Calculated properties

SnGe3 [Pmm2], neutral Ge vacancy (next to 2 Ge and 2 Sn), 32-atom cell
functional: DFT (PBEsol)
DOS near E_F (about ±0.4 eV): 0.211 states/eV per atom

BiGaPt2Zr2 [I-42d], Tl_{Ga}, on 1 of 4 sublattice sites
functional: optB88-vdW
remark: doubtful: it includes the strain energy of another functional's geometry
ΔE_sub: 1.1 eV

PtRh2(1 0 0) surface [Pnma], 5.4 Å thin film
functional: DFT (PBEsol)
specific surface energy: 2.8 J/m²

Zr2S [P6_3/mmc], Hf_{Zr}, on 1 of 16 sublattice sites
functional: DFT (r2SCAN)
lattice parameter along the a axis: 3.442 Å
lattice parameter c: 11.91 Å
average distance from the dopant site to its 3 nearest neighbors: 2.640 Å
ΔV_atom/V_atom: -0.328 %